Computed values

| Crystal | Symmetry | Case | Theory | Electron work function [eV] |
|---|---|---|---|---|
| NdBi | Fm-3m | (100) surface | r²SCAN | 3.9 |
| Hf2ZrAlN | Cmcm | (130) surface | r²SCAN | 3.9 |
| Sc<sub>2</sub>Ir<sub>3</sub>Al(10-10) surface | P-3m1, no. 164 | - | r²SCAN | 3.5 |
| Hf<sub>2</sub>ZrSb(010) surface | Cmcm, no. 63 | - | r²SCAN | 3.2 |